r2SCAN meta-GGA gives Mg6CuGa [I4/mmm] a mean atoms-in-molecules (AIM) basin volume for Mg of 15.3 Å³, a mean atoms-in-molecules (AIM) basin volume for Cu of 30.3 Å³ and a mean atoms-in-molecules (AIM) basin volume for Ga of 35.3 Å³.
r2SCAN meta-GGA predicts that C1 Nb1 Ta1 [C2/m, No. 12] has a mean atoms-in-molecules (AIM) basin volume for Ta of 15.9 Å³, a mean atoms-in-molecules (AIM) basin volume for Nb of 14.8 Å³ and a mean atoms-in-molecules (AIM) basin volume for C of 11.2 Å³.
r2SCAN+rVV10 predicts that At5 Sb1 Sr4 [C2/m, No. 12] has a mean atoms-in-molecules (AIM) basin volume for Sr of 21.3 Å³, a mean atoms-in-molecules (AIM) basin volume for Sb of 57.2 Å³ and a mean atoms-in-molecules (AIM) basin volume for At of 61.2 Å³.
r2SCAN meta-GGA predicts that Pd5 Sc3 [Cmmm, No. 65] has a mean atoms-in-molecules (AIM) basin volume for Sc of 10.3 Å³ and a mean atoms-in-molecules (AIM) basin volume for Pd of 20.6 Å³.
r2SCAN meta-GGA predicts that Nb15 Ti1 [Pm3̄m, No. 221] has a mean atoms-in-molecules (AIM) basin volume for Ti of 12.2 Å³ and a mean atoms-in-molecules (AIM) basin volume for Nb of 18.4 Å³.
r2SCAN+rVV10 gives Sr6Au2Ga [Fmmm] a mean atoms-in-molecules (AIM) basin volume for Sr of 29.0 Å³, a mean atoms-in-molecules (AIM) basin volume for Au of 49.8 Å³ and a mean atoms-in-molecules (AIM) basin volume for Ga of 48.4 Å³.
r2SCAN+U gives Cr3 Ni1 O6 [R3, No. 146] a mean atoms-in-molecules (AIM) basin volume for Ni of 8.6 Å³, a mean atoms-in-molecules (AIM) basin volume for Cr of 7.4 Å³ and a mean atoms-in-molecules (AIM) basin volume for O of 10.9 Å³.
r2SCAN meta-GGA gives Al1 Cr4 Ni1 S8 [F4̄3m, No. 216] a mean atoms-in-molecules (AIM) basin volume for Ni of 13.3 Å³, a mean atoms-in-molecules (AIM) basin volume for Al of 5.5 Å³, a mean atoms-in-molecules (AIM) basin volume for Cr of 9.6 Å³ and a mean atoms-in-molecules (AIM) basin volume for S of 23.0 Å³.
r2SCAN+rVV10 gives Ce1 Rb2 S6 Y2 [C2/m, No. 12] a mean atoms-in-molecules (AIM) basin volume for Rb of 28.5 Å³, a mean atoms-in-molecules (AIM) basin volume for Ce of 18.4 Å³, a mean atoms-in-molecules (AIM) basin volume for Y of 14.5 Å³ and a mean atoms-in-molecules (AIM) basin volume for S of 34.3 Å³.
r2SCAN meta-GGA predicts that Ca1 Cu6 Y2 [P6/mmm, No. 191] has a mean atoms-in-molecules (AIM) basin volume for Ca of 13.5 Å³, a mean atoms-in-molecules (AIM) basin volume for Y of 16.0 Å³ and a mean atoms-in-molecules (AIM) basin volume for Cu of 20.2 Å³.
r2SCAN meta-GGA gives La2YPd2AgIn3 [Amm2] a mean atoms-in-molecules (AIM) basin volume for La of 22.7 Å³, a mean atoms-in-molecules (AIM) basin volume for Y of 17.0 Å³, a mean atoms-in-molecules (AIM) basin volume for Pd of 26.6 Å³, a mean atoms-in-molecules (AIM) basin volume for Ag of 22.9 Å³ and a mean atoms-in-molecules (AIM) basin volume for In of 25.6 Å³.
r2SCAN meta-GGA gives Co1 Ga1 Rh6 [C2/m, No. 12] a mean atoms-in-molecules (AIM) basin volume for Co of 10.3 Å³, a mean atoms-in-molecules (AIM) basin volume for Rh of 14.5 Å³ and a mean atoms-in-molecules (AIM) basin volume for Ga of 10.8 Å³.